DFT results

PBEsol predicts that a Hf(Ti) center (site 1 of 3) in Ti5Rh3 (P4/mmm, no. 123) (1 of 20 replaced) has a DOS within ~0.4 eV of EF of 0.845 states/eV per atom.
r²SCAN+rVV10 gives Pd2Sn4Sb (R-3m) a DOS within ~0.4 eV of EF of 0.445 states/eV per atom.
HISS predicts that Zr substituting for Ti in CaTiSb2 (R-3m) (1 in 7) has a DOS within ~0.4 eV of EF of 0.191 states/eV per atom.
HISS gives BaLaZn2Si2 (P-3m1, no. 164) a DOS within ~0.4 eV of EF of 0.414 states/eV per atom.
HSE06 predicts that an As(Ge) center (9-fold site) in Y5Ge3 (Fmmm, no. 69) (1 of 12 replaced) has a DOS within ~0.4 eV of EF of 0.729 states/eV per atom.
LDA gives a Pb(Ge) center (site 1 of 5) in Ti4GaGe7 (C2, no. 5) (1 of 28 replaced) a DOS within ~0.4 eV of EF of 0.316 states/eV per atom.
MS0 predicts that a neutral Va(Ta) center (site 3 of 3) in Ta3TiV2C6 (P3m1, no. 156) (supercell size: 48 atoms) has a DOS within ~0.4 eV of EF of 0.325 states/eV per atom.
r2SCAN predicts that a neutral v(Ag) center (16-fold site) in SrAg5 (F-43m, no. 216) (supercell size: 24 atoms) has a DOS within ~0.4 eV of EF of 0.376 states/eV per atom.
r²SCAN+D4 predicts that a Zn(Au) center (6-fold site) in LaAu5 (P6/mmm, no. 191) (dopant: Zn, 6.67%) has a DOS within ~0.4 eV of EF of 0.545 states/eV per atom.
HSE06 gives a Hf(Pu) center in plutonium(III) hydride (P63/mmc, no. 194) (1 of 6 replaced) (remark: not the ground state) a DOS within ~0.4 eV of EF of 0.067 states/eV per atom, a spin polarization near the Fermi level of 8.10 %, a net spin magnetic moment per cell of 25 μB and a maximum spin magnetic moment on a single atom of 4.122 μB.
r2SCAN gives a neutral v(Ru) center (site 1 of 4) in Ta2WRu9 (P4/mmm, no. 123) (supercell size: 48 atoms) a DOS within ~0.4 eV of EF of 1.009 states/eV per atom.
PBEsol gives a Sc(Nb) center in TaNb2C2 (R-3m, no. 166) (1 of 14 replaced) a DOS within ~0.4 eV of EF of 0.365 states/eV per atom.
r2SCAN predicts that a neutral v(Pt) center in Pt2Au13 (P-1, no. 2) (supercell size: 30 atoms) has a DOS within ~0.4 eV of EF of 0.290 states/eV per atom.
AM05 predicts that YIn3Ir4O14 (R-3m) has a DOS within ~0.4 eV of EF of 0.534 states/eV per atom and a maximum spin magnetic moment on a single atom of 0.002 μB.
HSE06 predicts that a neutral v(Ca) center (next to 2 Ag and 6 Ga) in Ca6AgGa5 (Cmmm, no. 65) (supercell size: 36 atoms) has a DOS within ~0.4 eV of EF of 0.416 states/eV per atom.
mBEEF predicts that In5P4As (C2/m, no. 12) has a DOS within ~0.4 eV of EF of 0.464 states/eV per atom.
PBEsol gives In2AlGa3N2As4 (P1, no. 1) a DOS within ~0.4 eV of EF of 0.092 states/eV per atom and an E_mix (ref. InAl2NAs2 and InGa2NAs2, both Cm) of 8.892 meV/atom.
TM predicts that a neutral Nb(Ta) center (site 1 of 2) in Ta2NbV3N6 (P-6, no. 174) (supercell size: 36 atoms) has a DOS within ~0.4 eV of EF of 0.266 states/eV per atom.
HSE06 predicts that a Cd(Al) center (site 7 of 7) in Cu5Al11 (P4mm, no. 99) (dopant: Cd, 4.55%) has a DOS within ~0.4 eV of EF of 0.285 states/eV per atom.
PBEsol gives Sc substituting for Y (next to 7 Pd) in Y4Pd3Cu (Pmm2) (1 in 16) a DOS within ~0.4 eV of EF of 0.680 states/eV per atom.
HISS gives a neutral Si vacancy (5-fold site) in Ca2ScPt4Si3 (C222) (30-atom cell) a DOS within ~0.4 eV of EF of 0.390 states/eV per atom.
r2SCAN gives a Zn(Ag) center in PdAg3 (P63/mmc, no. 194) (1 of 18 replaced) a DOS within ~0.4 eV of EF of 0.243 states/eV per atom.
r2SCAN gives Ga substituting for Zn in Nb4ZnC2P (P-6m2) (1 in 4) a DOS within ~0.4 eV of EF of 0.338 states/eV per atom.
HSE06 gives a neutral Ag(Pt) center in Y2PtAg (P4/mmm, no. 123) (supercell size: 32 atoms) a DOS within ~0.4 eV of EF of 0.551 states/eV per atom.